r²SCAN gives AuO (C2/m) a density ρ of 11.09 g/cc, an energy above the convex hull of competing phases of 39 meV per atom and a crystal binding energy relative to isolated atoms of 3.21 eV/atom. r²SCAN predicts that CaIrSi3 (I4mm) has a density ρ of 6.08 g/cc, an energy above the convex hull of competing phases of -3 meV per atom, a crystal binding energy relative to isolated atoms of 5.30 eV/atom and a DOS at EF of 0.36 per eV per atom. r²SCAN predicts that Ir3Zn intermetallic (Pmmn, No. 59) has a density ρ of 18.98 g/cc, an energy above the convex hull of competing phases of 119 meV per atom, a crystal binding energy relative to isolated atoms of 5.71 eV/atom and a DOS at EF of 0.71 per eV per atom. r²SCAN predicts that the sodium erbium chloride Na3ErCl6 (P-3c1, No. 165) has a density ρ of 2.93 g/cc and an energy above the convex hull of competing phases of 0 meV per atom. GGA-PBE predicts that CsPt5 intermetallic (P6/mmm, No. 191) has a density ρ of 15.15 g/cc, an energy above the convex hull of competing phases of 91 meV per atom, a crystal binding energy relative to isolated atoms of 4.65 eV/atom and a DOS at EF of 0.98 per eV per atom. r²SCAN predicts that Er4Pt3 (R-3m) has a density ρ of 13.12 g/cc, an energy above the convex hull of competing phases of 45 meV per atom and a DOS at EF of 0.63 per eV per atom. BEEF-vdW predicts that PrHoAl4 intermetallic (P6/mmm, No. 191) has a density ρ of 5.22 g/cc and a DOS at EF of 0.46 per eV per atom. GGA-PBE predicts that the lanthanum rhodium silicide LaRhSi (P4/nmm, No. 129) has a density ρ of 6.97 g/cc, an energy above the convex hull of competing phases of 24 meV per atom, a crystal binding energy relative to isolated atoms of 5.78 eV/atom and a DOS at EF of 0.59 per eV per atom. r2SCAN+D4 gives AgXeI (P4/nmm, No. 129) a density ρ of 4.84 g/cc. r2SCAN+rVV10 predicts that BaSrPt intermetallic (F-43m, No. 216) has a density ρ of 6.66 g/cc, an energy above the convex hull of competing phases of 31 meV per atom, a crystal binding energy relative to isolated atoms of 4.07 eV/atom and a DOS at EF of 0.34 per eV per atom. r2SCAN+rVV10 gives Th3PbSi4O16 (Cm, No. 8) a density ρ of 6.76 g/cc and a crystal binding energy relative to isolated atoms of 6.84 eV/atom. rev-vdW-DF2 predicts that the calcium mercury bromide Ca2HgBr6 (R-3, No. 148) has a density ρ of 4.47 g/cc and an energy above the convex hull of competing phases of 19 meV per atom.